F2OPt (space group Pca21), 2D form, 2-layer-thick film
functional: rVV10
E_vac − E_CBM: 8.5 eV

PbSe2Sr (space group P4/mmm), (110) surface plane, thickness t = 15.4 Å
functional: vdW-DF3-opt2
E_vac − E_CBM: 3.6 eV

AgCuF6 (space group R-3), (10-10) surface plane, thickness t = 4.5 Å
functional: optPBE-vdW
E_vac − E_CBM: 8.5 eV

Cs2TeO2F4 (space group C2/m), (010) surface, 12.5 Å film
functional: GGA-PBEsol
E_vac − E_CBM: 3.2 eV

AlAs3Ga2 (space group P31m), (10-10) surface plane, thickness t = 12.0 Å
functional: HSE
E_vac − E_CBM: 3.8 eV

Ge2Sn (space group Imma), (001) surface plane, slab thickness 9.0 Å, H-passivated
functional: r²SCAN+rVV10
E_vac − E_CBM: 3.9 eV

I2OTa, 2D form
functional: HSE
E_vac − E_CBM: 3.8 eV

InP (space group P42/mnm), (100) surface, 17.9 Å film
functional: GGA-PBEsol
E_vac − E_CBM: 4.3 eV
experiment: InP (F-43m): electron affinity = 4.3 eV ((100) face, cleaned and annealed surface, UV photoemission)

12H polytype of CdI2 (space group P-3m1), 2D form, 2-layer-thick film
functional: rev-vdW-DF2
E_vac − E_CBM: 4.2 eV

GaSe (space group C2/m), 2D form, 1-layer slab
functional: r²SCAN+D3(BJ)
E_vac − E_CBM: 3.4 eV
experiment: GaSe (phase not stated): electron affinity = 3.35 eV

InS2Sb3Te4 (space group P1), 2D form, 1-layer slab
functional: vdW-DF
E_vac − E_CBM: 4.8 eV

Bi2PoSe2 (space group R3m), 2D form, 2-layer-thick film
functional: TASK
remark: doubtful
E_vac − E_CBM: 5.6 eV

CdSe (space group P42/mnm), (001) surface plane, thickness t = 6.5 Å
functional: N12
E_vac − E_CBM: 3.9 eV
experiment: CdSe (hexagonal, P63mc): electron affinity = 4.95 eV

AgFPbSe (space group P4/nmm), (101) surface plane, thickness t = 11.2 Å
functional: optB88-vdW
E_vac − E_CBM: 4.1 eV

LuO2Rb (space group P63/mmc), (11-20) surface plane, thickness t = 6.8 Å
functional: GGA-PBEsol
E_vac − E_CBM: 1.1 eV

ordered PbSe0.5Te0.5 (space group P2/m), (110) surface plane, thickness t = 11.5 Å
functional: LDA
E_vac − E_CBM: 4.4 eV

Br6Li2Pd (space group P-31m), 2D form, 1-layer slab
functional: rVV10
E_vac − E_CBM: 6.0 eV

Br6Ca2Mn (space group C2/m), 2D form, 2-layer-thick film
functional: r²SCAN+rVV10
E_vac − E_CBM: 3.7 eV

CuHg2InSe4 (space group Cm), (010) surface plane, thickness t = 8.4 Å
functional: PBEsol+D3
E_vac − E_CBM: 4.2 eV

ordered Sn0.25Si0.25Ge0.5 (space group Pmc21), (010) surface plane, slab thickness 14.2 Å, H-passivated
functional: LAK
E_vac − E_CBM: 3.6 eV

S2Se4Sn3, neutral Sn vacancy defect (next to 1 S and 5 Se) in a sheet, 27-atom host supercell
functional: HSE
remark: doubtful
E_vac − E_CBM: 4.7 eV

Cl3RbSn (space group P21/m), (100) surface plane, thickness t = 16.5 Å
functional: HSE
E_vac − E_CBM: 2.3 eV

MgGeO3, (110) film, about 8 Å thick, with S for the outermost O
functional: GGA-PBEsol
E_vac − E_CBM: 5.2 eV

PbSr3Te4 (space group P4/mmm), (110) surface plane, thickness t = 6.6 Å
functional: HSE
E_vac − E_CBM: 2.6 eV